Simulation summary

At the PBEsol level, trigonal Li2ZrF6 (+1% biaxial strain in the (0001) plane) (remark: doubtful) shows a hole conductivity effective mass (directional harmonic mean) of 2.119 mₑ.

At the PBEsol level, MgCdZn2Te4 [#156] shows a hole conductivity effective mass (directional harmonic mean) of 0.234 mₑ.

At the GLLB-SC level, a freestanding sheet of Sb8Se6Te5S shows a hole conductivity effective mass (directional harmonic mean) of 0.264 mₑ.

According to LDA, NiSnCl6 [#146] (remark: doubtful) has a hole conductivity effective mass (directional harmonic mean) of 4.872 mₑ.

According to PBEsol, BaPbZr2O6 [#38] (+3% biaxial strain in the (001) plane) (remark: doubtful) has a hole conductivity effective mass (directional harmonic mean) of 1.422 mₑ.

According to PBE, SnGe3Si2N8 [Pm] (+1.5% shear strain between [001] and [010]) (remark: doubtful) has a hole conductivity effective mass (directional harmonic mean) of 1.565 mₑ.

According to PBEsol, Sc3AlO6 [#146] (remark: doubtful) has a hole conductivity effective mass (directional harmonic mean) of 1.270 mₑ.

Experiment gives unstrained TiO2 (anatase, I41/amd) a hole mass of 0.8 m_e. At the PBE level, brookite TiO2 (+3% uniaxial strain along [010], other dimensions held) shows a hole conductivity effective mass (directional harmonic mean) of 1.504 mₑ, a total energy per atom referenced to zero strain of 8.094 meV/atom and a uniaxial tensile stress (negative in compression) of 8.214 GPa.

When PbS (Fm-3m) is measured, the hole mass is 0.1 m_e (approximate). According to rev-vdW-DF2, PbS [Cmcm] has a hole conductivity effective mass (directional harmonic mean) of 0.205 mₑ.

According to PBEsol, In2Ga3P5 [C2] has a hole conductivity effective mass (directional harmonic mean) of 0.178 mₑ.

At the PBE+D3(BJ) level, W2Mo2SSe7 [#8] (-0.75% biaxial strain in the (100) plane) shows a hole conductivity effective mass (directional harmonic mean) of 0.930 mₑ, a total energy per atom referenced to zero strain of 1.632 meV/atom and a half-trace of the in-plane stress tensor (compression negative) of -1.808 GPa.

Experimentally, unstrained CrSi2 (C40, P6222) has a hole mass of 3.2 m_e (density-of-states). At the PBE level, hexagonal CrSi2 (-1.2% uniaxial strain along [0001]) shows a hole conductivity effective mass (directional harmonic mean) of 1.087 mₑ, a total energy per atom referenced to zero strain of 2.080 meV/atom and a uniaxial tensile stress (negative in compression) of -4.564 GPa.

According to PBE, CdZnIn4O8 [#216] (remark: doubtful) has a hole conductivity effective mass (directional harmonic mean) of 3.944 mₑ.

At the PBE level, TiSiC2 [#186] (remark: doubtful) shows a hole conductivity effective mass (directional harmonic mean) of 1.628 mₑ.

According to r2SCAN+rVV10, vacancy-ordered double perovskite Cs2PtI6 (+2.4% biaxial strain in the (111) plane, other dimensions held) (remark: doubtful) has a hole conductivity effective mass (directional harmonic mean) of 0.935 mₑ.

According to PBE, Sc2InGaO6 [#146] (+1.5% biaxial strain in the (0001) plane, other dimensions held) (remark: doubtful) has a hole conductivity effective mass (directional harmonic mean) of 2.936 mₑ.

According to PBEsol, Cd3SeTe2 [#156] (remark: doubtful: the gap is so narrow that the bands may be inverted) has a hole conductivity effective mass (directional harmonic mean) of 0.122 mₑ.

At the r2SCAN level, beta-Y2Si2O7 (remark: doubtful) shows a hole conductivity effective mass (directional harmonic mean) of 2.495 mₑ.

According to r2SCAN, BeHg3Zn2Se6 [#8] has a hole conductivity effective mass (directional harmonic mean) of 0.136 mₑ.

According to PBE+D3, Zn4SnGeSi2N8 [#1] has a hole conductivity effective mass (directional harmonic mean) of 0.679 mₑ.

According to r2SCAN+rVV10, Sn3GeSe4 [#6] (-0.5% biaxial strain in the (001) plane) has a hole conductivity effective mass (directional harmonic mean) of 0.272 mₑ, a total energy per atom referenced to zero strain of 0.414 meV/atom and a half-trace of the in-plane stress tensor (compression negative) of -0.429 GPa.

At the GFN1-xTB (tight binding) level, PbSi3C4 [P3m1] shows a hole conductivity effective mass (directional harmonic mean) of 1.504 mₑ, a modulus of rigidity (Hill average) of 108.5 GPa, an E_Hill of 269.6 GPa, an elastic stiffness constant C11 of 336.7 GPa and an elastic stiffness constant C12 of 109.0 GPa.

According to PBE+U, SnSiO4 [#164] has a hole conductivity effective mass (directional harmonic mean) of 2.120 mₑ.

At the rev-vdW-DF2 level, Hf2Zr3S7Se3 [#156] (+3% biaxial strain in the (0001) plane, other dimensions held) shows a hole conductivity effective mass (directional harmonic mean) of 0.341 mₑ, a total energy per atom referenced to zero strain of 18.66 meV/atom and a half-trace of the in-plane stress tensor (compression negative) of 4.176 GPa.